amorphous InGaZnO4, Zn atom (bonded to 4 O; 3.76 Å from the defect) at an O vacancy holding two H (charge +2; as one H on metal and a hydroxyl; the missing O was bonded to 1 Ga and 3 Zn; nearest metals Zn at 1.8 Å, Zn at 1.9 Å, Zn at 2.7 Å, Ga at 3.1 Å and In at 3.4 Å) by DFT-r2SCAN (remark: such values missed their lab check; a learned potential made the glass) → quadrupole coupling C_Q of ⁶⁷Zn 29.1 MHz, field-gradient asymmetry η 0.52
amorphous SiO2 with 4.1 OH per nm², band of the torsion of OH bonded to Si (the higher in wavenumber of 2 such; one mode per cell) at the reacting site after the step O-H* + HfCl4 → O-HfCl3* + HCl, 1.5 nm² cell by DFT-PBEsol (remark: not checked against measurements; one small patch, and a learned potential made the glass; the product may have lower forms; less sure, as it couples to atoms that were held) → infrared intensity (per cell, field normal to the surface) 5.1 km/mol